Calculated properties

one Se atom on unsupported pristine monolayer WSe2 in the 1H phase by r2SCAN+rVV10 (remark: barely checked against measurements) → binding energy at the most stable site (relative to the free atom, positive if bound) 1.26 eV
amorphous In-Zn-O with In:Zn = 1:3, O atom (of a hydroxyl; neighbours Zn at 2.06 Å (which has 4 O), Zn at 2.07 Å (4 O), Zn at 2.12 Å (4 O); H at 0.972 Å; 0.97 Å from the defect) at interstitial H (charge +1; as a hydroxyl; nearest metals Zn at 2.3 Å, Zn at 2.4 Å, Zn at 2.5 Å, Zn at 2.8 Å and In at 3.3 Å) by r2SCAN with a full core hole (remark: such values missed their lab check; a learned potential made the glass; includes a lasting rearrangement of the glass) → chemical shift of the O K absorption edge onset vs. the same atom with the defect absent 1.88 eV, change in oxygen K-edge X-ray absorption centroid energy from that of the same atom without the defect 0.46 eV
low quartz (SiO2), Hf_Si-Hf_Si associate, in its lowest form at each charge by HSE06 (remark: the supercell may bias an open shell's anisotropy; depends on the cell's size; not checked against measurements) → shift of the defect formation energy on -1.5% hydrostatic volume change, q = +1, Fermi level pinned at the valence band maximum 60 meV, shift of the defect formation energy on +1.5% hydrostatic volume change, q = +1, Fermi level pinned at the valence band maximum -48 meV, change in defect formation energy at -2% biaxial strain in the (001) plane for charge state +1, with the Fermi level at the VBM 167 meV, change in defect formation energy at +2% biaxial strain in the (001) plane for charge state +1, with the Fermi level at the VBM -112 meV, strain-induced shift in formation energy for the lowest-energy defect orientation, uniaxial stress along [100], -1% strain, q = +1, EF = E_VBM -2 meV, strain-induced shift in formation energy for the lowest-energy defect orientation, uniaxial stress along [100], +1% strain, q = +1, EF = E_VBM -47 meV
a shorted capacitor of wurtzite Al0.67Sc0.33N (0001) between Mo(110) electrodes, 8 cation planes thick, ordered alloy with zigzag chains of the rarer cation, bcc Mo strained to fit the film, abrupt single-domain model, with Al in place of the metal of the electrode's first plane at its top interface, polarized away from the top interface, at the interface that the polarization points toward by r2SCAN+rVV10 (remark: not checked against measurements; an electrode reconstructed) → interface distance d from the film's terminal cations to the electrode's first atomic layer 2.58 angstrom, vertical buckling in the electrode's terminating layer at the interface 0.44 angstrom, QTAIM charge per unit area on the closer half of the electrode -3.23 e/nm², ⟨q_Bader⟩ of the film's outermost N atoms -2.21 e, z(outermost N) − z(outermost cations) in the film (z pointing outward) -0.30 angstrom
bare Ni(111), ordered monolayer of the phosphonic acid C18H39O3P (R-PO(OH)2 → RPO3H* + ½ H2, R = octadecyl) by r2SCAN+rVV10 on rev-vdW-DF2 geometries (remark: this kind of calculation missed its lab check) → grafting density σ with minimum energy per molecule (σ = 3.21, 3.85 or 4.81) 3.21 molecules/nm²
LiF (100) surface, ligand transfer F* + Sn(CH3)4 → CH3* + SnF(CH3)3, which hands CH3 to a top Li atom (originally bonded to 5 F), 1.18 nm² cell by transition-state theory on ωB97M-V//r2SCAN+rVV10 (remark: r2SCAN+rVV10 missed its lab check on barriers; a lower path may exist; the products lie above the transition state) → log10 k_ads→TS (s⁻¹) at 150 °C, adsorbed state as reactant -21.3, log10 k_ads→TS (s⁻¹) at 250 °C, adsorbed state as reactant -14.8, log10 k_ads→TS (s⁻¹) at 350 °C, adsorbed state as reactant -10.5
Si at the Ir(111)/N-terminated wurtzite AlN(000-1) coincidence interface, one solute atom per 0.77 nm², matched at 4:3 surface cells, rotated by 30°, AlN strained by 1% and 1% by r²SCAN (remark: this method missed its lab check; an idealized interface, with no sites tried inside the AlN; the fracture surfaces are metastable; includes a transfer of charge that parted faces wouldn't have) → Rice-Wang change in cleavage work per impurity atom (negative when embrittling), impurity left on the AlN side of the cleaved interface -1.57 eV, W_sep(segregated) − W_sep(clean) per unit area, solute on the AlN fracture surface -0.33 J/m2
polar orthorhombic (Pca21) HfO2 with La on 6.25% of the cation sites and compensating vacancies on 1.56% of the O sites, (001) film at 0% biaxial strain, one quasi-random Hf30La2O63 cell by r2SCAN+rVV10 → mean La charge state from Bader partitioning, positive for electron loss 2.14 e, mean Hf charge state from Bader partitioning, positive for electron loss 2.72 e, mean O charge state from Bader partitioning, positive for electron loss -1.37 e
amorphous In-Ga-Zn-O (In:Ga:Zn = 4:1:1), In atom (bonded to 6 O at 2.09 to 2.45 Å), defect-free, quenched sample 5 by LAK on r2SCAN geometries (remark: such values missed their lab check, which had only other elements; a learned potential made the glass) → ¹¹⁵In nuclear quadrupole coupling constant (C_Q) -206 MHz
gas-phase reaction Ir(Me-amd)(CO)2 + OH → Ir(CH3NC(CH2)NCH3)(CO)2 + H2O, Me-amd: N,N'-dimethylacetamidinate by ωB97X-D3(BJ) → Hirshfeld charge of Ir in the first product 0.07 e, r_O–H (new bond in product 2) 0.96 angstrom, BO_Mayer(O–H) of the new bond in product 2 1.00, Hirshfeld (stockholder) charge on the second product's O atom -0.33 e
the gas-phase oxidative addition Ir(EtCp)(CO) + SiH2Cl2 → Ir(SiH2Cl)(EtCp)Cl(CO) by PBE0-D3(BJ)//ωB97X-D3(BJ) (remark: the same calculation in ωB97M-V missed its lab check on transition metals' reaction enthalpies; strong spin-orbit coupling is left out) → enthalpy change of the reaction at 298 K -227.0 kJ/mol
substrate-free ZrO2 film with a thickness of 8 cation layers, cut parallel to the (101) plane of the polar Pca21 crystal, polar axis c, at +1.5% biaxial strain, with 1 × (OH⁻ added on the positive face and H⁺ added on the negative face) per 38 Å² cell by HSE06 on r2SCAN+rVV10 geometries (remark: not checked against measurements; the bare film is only metastable; sensitive to the arrangement of H) → ionisation energy change ΔIE from the bare film (bulk band-edge reference, two-face average) 0.12 eV
amorphous Ga-Zn oxide (Ga:Zn = 2:1), O atom (bonded to 2 Ga and 1 Zn; to 3 Ga and 1 Zn without the defect; 2.20 Å from the defect) at an O vacancy (charge 0; the missing O was bonded to 3 Ga; nearest metals Ga at 1.3 Å, Ga at 1.8 Å, Ga at 2.9 Å, Zn at 3.4 Å and Ga at 3.5 Å) by r²SCAN (remark: such values missed their lab check; a learned potential made the glass; includes a lasting rearrangement of the glass) → ¹⁷O quadrupole coupling constant (C_Q) 5.24 MHz, EFG asymmetry parameter η 0.21
cubic BAs [#216], point defect Ti_B, net spin 0 μB at charge +1 and 1 μB at charge 0, in a metastable form at charge 0 by r²SCAN (remark: it has rearranged away from the named sites; other motions may carry the capture; such barriers missed their lab check, and real ones can be far lower) → ΔEb for e⁻ capture (Marcus), initial charge state +1 0.48 eV
the reaction CCHCHCCHC* → CHCCHCHC* + C* on Mo/Si-terminated tetragonal MoSi2(110) by r2SCAN+rVV10//rev-vdW-DF2 (remark: not checked against measurements) → energy change of the surface reaction, each species adsorbed on its own -0.01 eV
triclinic Ge4SeS3 [#2], point defect Zr_Ge, an ordered alloy, on the 2i site with 2 S + 1 Se neighbours at a mean 2.48 Å by r2SCAN+rVV10 → dNN(Zr–S) at q = +2 2.59 angstrom, Zr off-site displacement, q = +2 0.46 angstrom, dNN(Zr–S) at q = +1 2.61 angstrom, Zr off-site displacement, q = +1 0.42 angstrom
amorphous ZnSnO3 network, over 5 cells of 105 atoms by PBE0-D3(BJ) on r2SCAN+rVV10 geometries (remark: a learned potential made the glass) → theoretical median zone-center bandgap with tail states included 3.14 eV
Al(CH3)Cl adsorbed on the Al-terminated Ni2Al3(10-11) surface by r2SCAN+rVV10//rev-vdW-DF2 (remark: the same calculation in rev-vdW-DF2 missed its lab check) → formation energy relative to Al(s), CH4(g), HCl(g) and H2(g) -1.63 eV
amorphous In-Ga-Zn oxide (In:Ga:Zn = 3:2:1), H atom (of a hydroxyl; nearest O at 0.972 and 2.31 Å; its O has Ga at 1.91 Å (which has 4 O), In at 2.34 Å (6 O)) at an O vacancy holding two H (charge +2; as one H on metal and a hydroxyl; the missing O was bonded to 2 In and 1 Ga; nearest metals In at 2.0 Å, In at 2.1 Å, Ga at 2.8 Å, Ga at 3.0 Å and Ga at 3.4 Å) by HSE06 on r2SCAN geometries (remark: such values missed their lab check, which had only other elements; a learned potential made the glass) → C_Q(²H) 0.284 MHz, EFG asymmetry parameter η 0.06
monoclinic ZrO2, space group P21/c, doped with scandium (12.5% of cation sites) and containing 3.12% compensating oxygen vacancies, clamped to the polar phase's (001) plane at +2% biaxial strain, in its own lowest orientation, one quasi-random Zr28Sc4O62 cell by HSE06 on r2SCAN+rVV10 geometries (remark: not checked against measurements) → theoretical E_gap (counting any defect levels) 4.92 eV
CH3OH(ads) → CH2OH(ads) + H(ads) on acetylacetonate-covered Ru(10-15) (1.8 ligands/nm²), 1.69 nm² cell, acac: acetylacetonate by harmonic transition-state theory on RPBE//rev-vdW-DF2 → log₁₀ of the forward rate constant kf (s⁻¹) at 200 °C 3.0, log₁₀ of the forward rate constant kf (s⁻¹) at 300 °C 4.7, log₁₀ of the forward rate constant kf (s⁻¹) at 400 °C 5.9, log10 of the backward rate constant in site⁻¹ s⁻¹ at 300 °C and unit coverages 3.2
interstitial oxygen near the interface between amorphous HfO2 and the underlying amorphous InGa3Zn2O8, 4.1 Å into the amorphous HfO2 from interface 2, bonded to 2 Hf + 1 O at charge 0, bonded to 5 Hf at charge -2 by HSE06 (remark: one site in one model; its depth differs with its charge; this method missed its lab check) → a_iso (17O, atom with the most spin, q = -1) -64.3 MHz
La2O3(0001) (hexagonal, hydroxylated, 10.0 OH/nm²), surface O atom (bonded to H and 2 La, and to Al of the adsorbate; 0.2 Å above the adsorbate-free surface's top heavy atom) beside the adsorbed product of the step O-H* + AlCl3 → O-AlCl2* + HCl, coverage 0.83 per nm² by r2SCAN ΔSCF on r2SCAN+rVV10 geometries (remark: its lab check passed, but had no case like this; one of several forms of this termination; the surface is metastable, as it has a lower form; the substrate's O line converged slowly; the product may have lower forms) → initial-state part of BE(O 1s) − BE(substrate O 1s) 2.02 eV
fluorine incorporated interstitially at the coincidence phase boundary between Si-terminated, (111)-oriented CoSi2 and (0001)-oriented titanium, one solute atom per 0.86 nm², matched at 7:12 surface cells, rotated by 10.9°, Ti strained by -2.2% and -2.2% by RPBE (remark: not checked against measurements; an idealized interface, with no sites tried inside the Ti; the partner has distorted; it has slipped into the other material's first layer; the interface was relaxed in a higher electronic state) → segregation energy from its most stable form, which pushes one Co off its site into an interstice, in bulk CoSi2 (negative if bound) (most stable site) -2.87 eV